Calculated properties

compound, space group, case, method, remark, result
amorphous VSi2, -, "melt-quenched, begun with parallel moments", r²SCAN on PBEsol geometries, "some moments ended antiparallel, which may not be the lowest order; not fully relaxed; this functional tends to overestimate metals' moments; a learned potential made the glass", average size of the atomic magnetic moments 0.06 μ_B; largest magnitude of a site magnetic moment 0.98 μ_B
orthorhombic TiSi, "Pnma, no. 62", "anti-site disordering, long-range order parameter 0.75, where 1 is ordered and 0 random, begun with parallel moments", r²SCAN on PBEsol geometries, "the lattice partly rebuilt itself on relaxing; a cell changed shape, which a film might not allow; this functional tends to overestimate metals' moments; relaxed without spin", average magnitude of the atomic magnetic moments 0.03 μ_B; maximum magnitude of the on-site magnetic moment 0.78 μ_B
CoSi with an amorphous structure, -, "melt-quenched, begun with parallel moments", r²SCAN on PBEsol geometries, this functional tends to overestimate metals' moments; a learned potential made the glass, average size of the atomic magnetic moments 0.16 μ_B; largest magnitude of a site magnetic moment 1.01 μ_B
Co35Ti65 with an amorphous structure, -, "melt-quenched, begun with parallel moments", r²SCAN on PBEsol geometries, "some moments ended antiparallel, which may not be the lowest order; this functional tends to overestimate metals' moments; a learned potential made the glass", average size of the atomic magnetic moments 0.10 μ_B; largest magnitude of a site magnetic moment 1.06 μ_B
tetragonal Ru2Al3, "I4/mmm, no. 139", "anti-site disordering, long-range order parameter 0.50, where 1 is ordered and 0 random, begun with parallel moments", r²SCAN on PBEsol geometries, "a cell changed shape, which a film might not allow; this functional tends to overestimate metals' moments; relaxed without spin", average magnitude of the atomic magnetic moments 0.01 μ_B; maximum magnitude of the on-site magnetic moment 0.85 μ_B